Simulation summary

Compound, Space group, System, Theory, Result, expt.
Ca₂IrAs, "Cmcm, No. 63", -, r2SCAN+rVV10, density 6.86 g/cm³; cohesive energy 4.63 eV/atom; states at Fermi level 0.177 per eV per atom, -
CsBaTa₃Ru₈In₂Sn₅, "Pmm2, No. 25", -, DFT-r2SCAN, density 8.69 g/cm³; energy above competing phases 75 meV/atom; cohesive energy 5.23 eV/atom; states at Fermi level 0.22 per eV per atom, -
PdCu2Be6, Imma, -, r2SCAN+rVV10, density 5.77 g/cm³; energy above competing phases 12 meV/atom; cohesive energy 4.24 eV/atom; states at Fermi level 0.21 per eV per atom, -
Ag₉Sb₈O₂₄, "Pm, No. 6", -, DFT-r2SCAN, density 7.01 g/cm³; energy above competing phases 22 meV/atom; cohesive energy 3.89 eV/atom; states at Fermi level 0.05 per eV per atom, -
Zr₃Pt₃Sb₄, "I4̄3d, No. 220", -, DFT-r2SCAN, density 10.60 g/cm³; energy above competing phases 64 meV/atom; cohesive energy 5.34 eV/atom, -
Cs₂BaSiO₄, "C2/m, No. 12", -, DFT-r2SCAN, density 4.96 g/cm³; cohesive energy 5.07 eV/atom, -
ScZrBi, "I4/mmm, No. 139", -, r2SCAN+rVV10, density 7.97 g/cm³; cohesive energy 4.84 eV/atom; states at Fermi level 1.033 per eV per atom, -
Ta9S5, P4/nmm, -, DFT-r2SCAN, density 12.03 g/cm³; energy above competing phases 93 meV/atom; cohesive energy 6.86 eV/atom; states at Fermi level 0.51 per eV per atom, -
Na₈Bi₃Nb₅O₂₄, "R3, No. 146", -, DFT-r2SCAN, density 5.14 g/cm³; energy above competing phases 35 meV/atom; cohesive energy 5.05 eV/atom, -
Ac₃AlSe₆, "Cmc2₁, No. 36", -, DFT-r2SCAN, density 6.08 g/cm³; energy above competing phases 10 meV/atom; cohesive energy 4.99 eV/atom, -
PdBi₂, "Pa3̄, No. 205", non-spin-polarized, DFT-r2SCAN, density 11.20 g/cm³; cohesive energy 3.06 eV/atom; states at Fermi level 0.369 per eV per atom, "PdBi2 (α, C2/m): density = 11.65 g/cm³ (X-ray density)"
Cs₅Ba₄Ca₁₀Sn₅As₄, "P4mm, No. 99", -, r2SCAN+rVV10, density 3.83 g/cm³; energy above competing phases 29 meV/atom; cohesive energy 3.18 eV/atom; states at Fermi level 0.05 per eV per atom, -
SrRhGe₃, "P4/nmm, No. 129", -, DFT-r2SCAN, density 6.53 g/cm³; energy above competing phases 162 meV/atom; cohesive energy 4.22 eV/atom; states at Fermi level 0.36 per eV per atom, -
hafnium tungstate, "P3̄1c, No. 163", -, r2SCAN+rVV10, density 6.74 g/cm³; energy above competing phases 70 meV/atom; cohesive energy 6.89 eV/atom, -
thorium ditelluride, "Pnma, No. 62", -, DFT-r2SCAN, density 8.42 g/cm³; energy above competing phases -40 meV/atom; cohesive energy 4.91 eV/atom, -
Zr₂BN, "Cmcm, No. 63", -, DFT-r2SCAN, density 6.68 g/cm³; energy above competing phases 45 meV/atom; cohesive energy 6.96 eV/atom; states at Fermi level 0.30 per eV per atom, -
LiTa₂N₃, "C2/m, No. 12", -, DFT-r2SCAN, density 11.33 g/cm³; energy above competing phases 58 meV/atom; cohesive energy 6.60 eV/atom; states at Fermi level 0.28 per eV per atom, -
tungsten monosulfide, "P6₃/m, No. 176", -, r2SCAN+D4, density 8.56 g/cm³; energy above competing phases 321 meV/atom; states at Fermi level 0.49 per eV per atom, -
KAu₂, "P6/mmm, No. 191", -, r2SCAN+rVV10, density 8.96 g/cm³; cohesive energy 3.02 eV/atom; states at Fermi level 0.197 per eV per atom, -
MnP-type nickel germanide, -, -, DFT-PBEsol, density 8.32 g/cm³; energy above competing phases -36 meV/atom; states at Fermi level 0.29 per eV per atom, -
Fe₂Au, "P4/nmm, No. 129", -, DFT-r2SCAN, density 12.31 g/cm³; energy above competing phases 25 meV/atom; cohesive energy 4.23 eV/atom; states at Fermi level 0.57 per eV per atom, -
rubidium auride, "F4̄3m, No. 216", -, r2SCAN+rVV10, density 4.14 g/cm³; energy above competing phases 313 meV/atom; cohesive energy 2.27 eV/atom, "RbAu (CsCl type, Pm-3m): density = 6.78 g/cm³"
Sc₃Hf₄Co₄Cu₃Sn₃Sb₄, "Imm2, No. 44", -, DFT-r2SCAN, density 8.88 g/cm³; energy above competing phases 19 meV/atom; cohesive energy 4.83 eV/atom, -
ScSiS₃, "R3̄, No. 148", -, r2SCAN+rVV10, density 2.66 g/cm³; cohesive energy 5.05 eV/atom, -
Hf₂TiO₆, "Pbca, No. 61", -, DFT-r2SCAN, density 8.47 g/cm³; energy above competing phases 45 meV/atom; cohesive energy 7.43 eV/atom, -
alpha-germanium telluride, "R3m, No. 160", -, vdW-DF3-opt2, density 6.07 g/cm³; energy above competing phases -52 meV/atom, density = 6.14 g/cm³
Al₂NbN₄H₂, "P6₃/mmc, No. 194", -, DFT-r2SCAN, density 3.81 g/cm³; energy above competing phases 76 meV/atom; cohesive energy 5.23 eV/atom; states at Fermi level 0.16 per eV per atom, -
MnIn(PO₄)₂, "P1̄, No. 2", -, r2SCAN+U, density 4.32 g/cm³, -
Ba₃Ge₄Te, "Pnma, No. 62", -, r2SCAN+rVV10, density 5.02 g/cm³; energy above competing phases 33 meV/atom; cohesive energy 4.16 eV/atom, -
Pt3Sn, I4/mmm, -, DFT-r2SCAN, density 17.84 g/cm³; energy above competing phases 105 meV/atom; cohesive energy 5.36 eV/atom; states at Fermi level 0.37 per eV per atom, -
PrSi2, I41/amd, -, DFT-r2SCAN, density 5.15 g/cm³; energy above competing phases 10 meV/atom; states at Fermi level 0.46 per eV per atom, "density = 5.64 g/cm³ (β, X-ray)"
LuY₃S₆, "P2₁/m, No. 11", -, r2SCAN+rVV10, density 5.00 g/cm³; energy above competing phases 10 meV/atom; cohesive energy 6.00 eV/atom, -